Simulation summary

At the r2SCAN ΔSCF on r2SCAN+rVV10 geometries level, a surface Si atom (bonded to H, 4 Ni and Si; 0.1 Å above the adsorbate-free surface's top heavy atom) beside reacted HBr (split into Br (on Si) and H (on Si)) on clean NiSi(010) (Pnma setting, b the shortest axis) (adsorbate coverage of 0.89 per nm²) (remark: its lab check passed, but had no case like this; the thin slab distorts; the surface is metastable, as it has a lower form; other products may be lower) shows a Si 2p3/2 core-level binding energy relative to E$_{F}$ (calibrated against one experimental peak) of 99.13 eV, a Si 2p3/2 CLS relative to the substrate component of -0.44 eV, an initial-state part of BE(Si 2p3/2) − BE(substrate Si 2p3/2) of -0.54 eV and a core-hole screening contribution to the Si 2p3/2 BE shift relative to the substrate signal of 0.10 eV.
According to LDA + Kubo-Greenwood on PBEsol geometries, randomly distributed Si vacancies in tungsten silicide (I4/mmm, No. 139) (concentration 18% on the silicon sublattice, 12.2 per 100 sites overall, frozen ions, orientationally averaged) (remark: not checked against measurements; the host has few or slow carriers, so it may be off severalfold; a cell changed shape, which a film might not allow) has a ρ$_{res}$ of 184 μΩ cm and a residual electrical resistivity normalized by defect concentration of 15 μΩ cm per % of sites.
According to LDA, antipolar orthorhombic Pbca Hf$_{0.5}$Zr$_{0.5}$O$_{2}$ with cation fractions of 6.25% calcium and 6.25% tungsten (zero external stress, random alloy modelled by one Hf$_{14}$Zr$_{14}$Ca$_{2}$W$_{2}$O$_{64}$ SQS) (remark: not checked against measurements) has an energy referenced to the polar Pca21 structure of -14.7 meV per formula unit.
At the rev-vdW-DF2 level, the reaction MoCl5* + SiCl3* → MoCl4* + SiCl4* on Si-terminated Mo3Si(110) (remark: this method puts whole depositions too far uphill) shows a ΔE$_{rxn}$ (species adsorbed separately) of 0.78 eV.
At the RPBE level, iridium (Fm$\bar{3}$m, No. 225) shows an E$_{coh}$ of 6.53 eV/atom. Experiment gives Ir (fcc, Fm-3m) a cohesive energy of 6.93 eV per atom (0 K).
At the LAK level, La on Hf's site in a stack of monoclinic HfO2(010) between Mo(110) electrodes with 5.6 more O per nm² (10.6 Å from the electrode's outer plane at interface 2, in the monoclinic HfO2, at a site bonded to 7 O, 9.4×10¹³ per cm²) (remark: one site in one model) shows a defect charge state q at the Fermi level of the electrode of -1 e, a Bader electrons gained by the electrode from the defect of -0.41 and a Bader charge on La of 2.17 e.
At the HSE06 ΔSCF on r2SCAN geometries level, a Ga atom (with a share of the trapped electrons; neighbours O at 1.97, 1.97 and 1.98 Å; H at 1.88 Å; nearest metal Zn at 2.37 Å; 1.82 Å from the defect) at an O vacancy holding one H (charge -1; as H on metal; the missing O was bonded to 2 Ga and 1 Zn; nearest metals Ga at 1.8 Å, Zn at 2.0 Å, Ga at 2.4 Å, Zn at 2.5 Å and Zn at 3.1 Å) in amorphous In-Ga-Zn-O (In:Ga:Zn = 1:3:6) (remark: not checked against measurements; a learned potential made the glass; it may ionize in a larger cell; metals trap two of the electrons, and in HSE06 such forms are almost never as stable as charge +1; without the cell's charged background, about 0.2 eV higher per unit of positive charge) shows a Ga 2p core-level shift (CLS) from the mean Ga binding energy in the pristine film of -0.86 eV.
At the RPBE on r2SCAN+rVV10 geometries level, one In atom on free-standing monolayer 1T-SnS2 with two S vacancies, one in each face and as close as they can be (remark: not checked against measurements) shows a penetration barrier through the sheet from the landing site of 1.97 eV and a cross-layer diffusion barrier from the global-minimum site of 1.91 eV.